At the DFT (r2SCAN) level, RhMn5 [Cmmm] (face: (1 3 1)) shows a (131) surface energy (lowest-energy termination) of 1.70 J m⁻² and an electron work function ϕ of the (131) facet in its energetically favoured termination of 4.60 eV.